First-principles data

We ran rev-vdW-DF2//r2SCAN+rVV10 on the reaction O-H* + MgCp2 → O-Mg(C5H5)* + CpH (first ligand exchange) on hydroxylated w-ZnO(10-10) (3.0 terminal OH, 3.0 bridging OH and 3.0 H2O per nm²) (surface supercell of 1.34 nm²) (remark: not checked against measurements) and found that its best-site reaction energy including product desorption, from separated reactants to separated products (best of the sites found) is -1.20 eV. We ran r2SCAN on a Si dangling bond (backed by two Si and one Ge, a model of the Pb1 centre) near the interface of SiO2/Si0.75Ge0.25(001) strained to Si (1.0 Å into the Si0.75Ge0.25 from interface 1, total charge 0, reaction: Si-H + HCl → Si-Cl + H2) (remark: one path at one site in one model; not checked against measurements) and found that its forward energy barrier is 1.12 eV, its back-reaction barrier, Eb,rev is 0.92 eV and its reaction energy ΔEr (EFS − EIS) is 0.20 eV. We ran HISS on the point defect Al_i in alpha-alumina (space group R-3c, No. 167) (total magnetic moment 1 μB for q = 0 and 0 μB for q = -1, metastable configuration at q = 0) (remark: this method missed its lab check) and found that its acceptor ionization energy (0/-1) is 7.82 eV and its (0/-1) acceptor level below the conduction band is 1.62 eV. We ran RPBE//rev-vdW-DF2 on the reaction CpH* → (Cp)* + H* on Al/Cu-terminated θ-CuAl2(101) (remark: the reactant is unbound in this method, so this means little) and found that its barrier height from the adsorbed reactant to the transition state is 0.35 eV. When Zn on Si's site in zinc-blende SiGe (space group F-43m) (an ordered alloy, charge -1, spin 1/2, about Cs symmetry, nucleus: Ge with 4 Si at 2.40 to 2.41 Å, 3.89 Å from the atom with the most spin) is calculated with HSE06 (remark: probably depends on the cell's size), the N↑ − N↓ in the atom's Voronoi cell is 0.029 electrons, the l = 0 projected spin population in the atom's PAW sphere is 0.001 electrons, the Np↑ − Np↓ in the atom's PAW sphere is 0.018 electrons and the d contribution to the site's PAW-sphere spin magnetisation is 0.001 electrons. We ran r2SCAN+rVV10 on wurtzite ZnS with 8.33% Ca on the cation sublattice (no applied stress, one quasirandom Zn44Ca4S48 supercell, lowest-energy route found for polarity inversion of 48 f.u., path unconstrained) (remark: not checked against measurements) and found that its energy barrier to polarisation reversal, ΔEb is 73.5 meV per formula unit. We ran rev-vdW-DF2//r2SCAN+rVV10 on the reaction GaCl2* → GaCl* + Cl* (decomposition of an adsorbed fragment; the group's Cl moves to a surface In atom that is three or more bonds from its site, and its Ga atom bonds to a surface N atom that is two bonds from its site) at two bonded surface atoms (In-H and N-GaCl2) on otherwise bare InN(10-10) (surface supercell of 1.61 nm²) (remark: not checked against measurements; the initial surface has a lower form; the surface rearranged as it relaxed) and found that its reaction energy ΔE is -0.60 eV. We ran B2GP-PLYP-D3(BJ)//ωB97X-D3(BJ) on the gas-phase dissociation Pt(CO)3(CNMe) → Pt(CO)2(CNMe) + CO (CNMe: methyl isocyanide) (remark: not checked against measurements) and found that its bond dissociation energy D_0 is 0.73 eV.